With DFT-PBEsol, we obtain for MgCdZnO3 in P3m1 (remark: doubtful: the cell and its end members may not have kept one structure) an energy of mixing from Mg2ZnO3 and Cd2ZnO3 in the P-3m1 structure of 20.24 meV/atom.